First-principles data

[PBEsol ΔSCF on r2SCAN+rVV10 geometries] clean TiN(100), Zn atom (bonded to Ti of the surface) of the adsorbed product of the step ZnEt* → Zn* + Et* (earlier: ZnEt2 dissociates at its bond to Et), coverage 0.86 per nm² (remark: not checked against measurements; the product may have lower forms): work-function-corrected Zn 2p3/2 core-level shift relative to Zn bonded to 2 C in gaseous ZnEt2 (adsorbate-free surface Φ added) = -3.12 eV
[HSE06 ΔSCF on r2SCAN+rVV10 geometries] hydroxylated wurtzite ZnO(0001), with 5.6 bridging OH per nm², surface Zn atom (bonded to 3 O, and to Zn of the adsorbate; 1.4 Å below the adsorbate-free surface's top heavy atom) beside intact adsorbed ZnEt2, coverage 0.92 per nm² (remark: its lab check passed, but had no case like this; the slab has an unscreened polarization field; the slab's own field lowers the top's lines by roughly 0.2 eV against the substrate's; at best metastable, as a reacted form is lower; a bond of the surface opens): binding energy offset of the zinc 2p3/2 photoemission peak from the substrate's own peak = 0.62 eV
[HSE06 ΔSCF on r2SCAN+rVV10 geometries] zinc-blende ZnS(110) with as many H₂S as top-layer Zn, one in three dissociated to SH and H, surface Zn atom (bonded to 3 S, and to S of the adsorbate; 2.1 Å below the adsorbate-free surface's top heavy atom) beside reacted EtSH (bonded to the surface, from which H2S came loose), coverage 0.82 per nm² (remark: its lab check passed, but had no case like this; the surface is metastable, as it has a lower form; other products may be lower): binding energy offset of the zinc 2p3/2 photoemission peak from the substrate's own peak = -0.07 eV
[HSE06 ΔSCF on r2SCAN+rVV10 geometries] amorphous InGaZnO₄ surface with OH at an areal density of 6.9 nm⁻², surface Zn atom (bonded to 4 O; 2.6 Å below the adsorbate-free surface's top heavy atom) beside the adsorbed product of the step O-H* + O-AlCl2* → (O)2AlCl* + HCl (earlier: AlCl3 monomer binds at O-H and loses Cl as HCl), coverage 0.86 per nm² (remark: its lab check passed, but had no case like this; one small patch, and a learned potential made the glass; the surface is metastable, as it has a lower form; the product may have lower forms): binding energy offset of the zinc 2p3/2 photoemission peak from the substrate's own peak = -0.04 eV
[r2SCAN ΔSCF on r2SCAN+rVV10 geometries] bare W(110), Zn atom (bonded to 4 W of the surface) of the adsorbed product of the step ZnEt* → Zn* + Et* (earlier: ZnEt2 dissociates at its bond to Et), coverage 0.88 per nm² (remark: not checked against measurements; the product may have lower forms): work-function-corrected Zn 2p3/2 core-level shift relative to Zn bonded to 2 C in gaseous ZnEt2 (adsorbate-free surface Φ added) = -2.47 eV, initial-state part of the Zn 2p3/2 shift (relative to Zn bonded to 2 C in gaseous ZnEt2, after adding the adsorbate-free surface's work function) = 1.02 eV, final-state (screening) part of the Zn 2p3/2 shift (relative to Zn bonded to 2 C in gaseous ZnEt2, after adding the adsorbate-free surface's work function) = -3.49 eV